First-principles data

AgCaN2Sc in R3m, on the lattice of CaTlScN2; GGA-PBE; density of electronic states g(E) within roughly 0.2 eV on either side of the Fermi level 0.499 states/eV per atom